First-principles data

With PBEsol ΔSCF on r2SCAN+rVV10 geometries, we obtain for a surface Ge atom (bonded to Cl and 3 Ge; 2.2 Å below the surface's top heavy atom; one of 9 alike) of chlorine-passivated Ge(111) surface with one Cl per outermost Ge atom (remark: a 3p hole stands in for the 3d one) a Ge 3d5/2 BE (vs. E_vac, one-point calibration to experiment) of 35.81 eV and a XPS chemical shift of Ge 3d5/2 from the substrate component of 0.41 eV.